a Si vacancy near the interface of SiO2 on relaxed Si0.25Ge0.75(001), 8.0 Å into the Si0.25Ge0.75 from interface 1, at a site bonded to 3 Ge + 1 Si; hybrid DFT (HSE06) (remark: one site in one model; one charge is only metastable; includes a wider rearrangement of the stack; the carrier is trapped on other atoms nearby; not converged with the cell's size; this method missed its lab check); transition level above valence band of Si0.25Ge0.75 (+1/0): -0.15 eV; transition level below conduction band of Si0.25Ge0.75 (+1/0): 0.98 eV; transition level above valence band of amorphous SiO2 (+1/0): 4.22 eV; transition level below conduction band of amorphous SiO2 (+1/0): 3.25 eV